Within hybrid DFT (HSE06), CsTe2O6 in Fd-3m (r2SCAN structure) (remark: its Fermi surface is small, so slight doping could change this greatly) is found to have a ballistic-limit conductance per cross-sectional area, current crossing the (001) plane of 0.0417 ×10¹⁵ S/m², a ballistic-limit conductance per cross-sectional area, current crossing the (110) plane of 0.0460 ×10¹⁵ S/m² and a ballistic-limit conductance per cross-sectional area, current crossing the (111) plane of 0.0479 ×10¹⁵ S/m².
Sn3AlZr5 in P6_3/mcm (r2SCAN lattice parameters and atomic positions) was studied in LAK, where its ballistic-limit conductance per cross-sectional area, current crossing the (0001) plane equals 0.491 ×10¹⁵ S/m², its ballistic-limit conductance per cross-sectional area, current crossing the (10-10) plane equals 0.239 ×10¹⁵ S/m², its ballistic-limit conductance per cross-sectional area, current crossing the (11-20) plane equals 0.242 ×10¹⁵ S/m² and its ballistic-limit conductance per cross-sectional area, current crossing the (10-11) plane equals 0.425 ×10¹⁵ S/m².